According to Boltzmann equation in PET-MAD, on a structure that the potential relaxed and DFT didn't, As2OsPt2Sb2Te2 (space group Pca2_1) (temperature: 300) (remark: without scattering by electrons) has a mean LTC at 300 K (phonon Boltzmann equation, machine-learned force field) of 10.65 W/m·K, a phonon thermal conductivity in the direction of highest conductivity at 300 K from Boltzmann transport calculations with an ML potential of 11.76 W/m·K, a lowest directional lattice thermal conductivity at 300 K from the Boltzmann transport equation with a machine-learning interatomic potential of 8.51 W/m·K, a ratio of largest to smallest principal lattice thermal conductivity at 300 K from the phonon Boltzmann equation with a machine-learnt potential of 1.38, a directionally averaged lattice thermal conductivity κL of the isotopically pure crystal at 300 K from the phonon BTE with an ML potential of 10.78 W/m·K and a κL along a at 300 K (MLIP, BTE) of 11.68 W/m·K.
At the Boltzmann equation in PET-MAD, on a structure that the potential relaxed and DFT didn't level, HfTe2 (space group P-3c1) (temperature: 300) (remark: without scattering by electrons; metallic, and in good metals electrons carry most of the heat; the lattice part leaves out scattering by electrons, so may be too high) shows a mean LTC at 300 K (phonon Boltzmann equation, machine-learned force field) of 3.24 W/m·K, a phonon thermal conductivity in the direction of highest conductivity at 300 K from Boltzmann transport calculations with an ML potential of 4.56 W/m·K, a lowest directional lattice thermal conductivity at 300 K from the Boltzmann transport equation with a machine-learning interatomic potential of 0.60 W/m·K, a ratio of largest to smallest principal lattice thermal conductivity at 300 K from the phonon Boltzmann equation with a machine-learnt potential of 7.64, a directionally averaged lattice thermal conductivity κL of the isotopically pure crystal at 300 K from the phonon BTE with an ML potential of 3.30 W/m·K and a κL along a at 300 K (MLIP, BTE) of 4.56 W/m·K.
Experiment gives In0.5Ga0.5As (alloy, F-43m) a thermal conductivity of 0.05 W/(cm K) (polycrystal, lattice part, minimum of the alloy series). According to Boltzmann equation in PET-MAD, on a structure that the potential relaxed and DFT didn't, chalcopyrite In0.5Ga0.5As (temperature: 300) has a mean LTC at 300 K (phonon Boltzmann equation, machine-learned force field) of 15.59 W/m·K, a phonon thermal conductivity in the direction of highest conductivity at 300 K from Boltzmann transport calculations with an ML potential of 16.09 W/m·K, a lowest directional lattice thermal conductivity at 300 K from the Boltzmann transport equation with a machine-learning interatomic potential of 14.60 W/m·K, a ratio of largest to smallest principal lattice thermal conductivity at 300 K from the phonon Boltzmann equation with a machine-learnt potential of 1.10, a directionally averaged lattice thermal conductivity κL of the isotopically pure crystal at 300 K from the phonon BTE with an ML potential of 15.65 W/m·K and an average phonon linewidth as a percentage of frequency at 300 K from a BTE calculation with a machine learning potential (MLP) of 0.82 %.
At the Boltzmann equation in PET-MAD, on a structure that the potential relaxed and DFT didn't level, BeSb2Sr2 (space group Ibam) (temperature: 300) shows a mean LTC at 300 K (phonon Boltzmann equation, machine-learned force field) of 3.29 W/m·K, a phonon thermal conductivity in the direction of highest conductivity at 300 K from Boltzmann transport calculations with an ML potential of 3.83 W/m·K, a lowest directional lattice thermal conductivity at 300 K from the Boltzmann transport equation with a machine-learning interatomic potential of 2.64 W/m·K, a ratio of largest to smallest principal lattice thermal conductivity at 300 K from the phonon Boltzmann equation with a machine-learnt potential of 1.45, a directionally averaged lattice thermal conductivity κL of the isotopically pure crystal at 300 K from the phonon BTE with an ML potential of 3.32 W/m·K and an average phonon linewidth as a percentage of frequency at 300 K from a BTE calculation with a machine learning potential (MLP) of 0.99 %.
At the Boltzmann equation in PET-MAD, on a structure that the potential relaxed and DFT didn't level, BaCa2Br6 (space group P-31m) (temperature: 300) shows a mean LTC at 300 K (phonon Boltzmann equation, machine-learned force field) of 0.50 W/m·K, a phonon thermal conductivity in the direction of highest conductivity at 300 K from Boltzmann transport calculations with an ML potential of 0.54 W/m·K, a lowest directional lattice thermal conductivity at 300 K from the Boltzmann transport equation with a machine-learning interatomic potential of 0.42 W/m·K, a ratio of largest to smallest principal lattice thermal conductivity at 300 K from the phonon Boltzmann equation with a machine-learnt potential of 1.29, a directionally averaged lattice thermal conductivity κL of the isotopically pure crystal at 300 K from the phonon BTE with an ML potential of 0.50 W/m·K and an average phonon linewidth as a percentage of frequency at 300 K from a BTE calculation with a machine learning potential (MLP) of 7.44 %.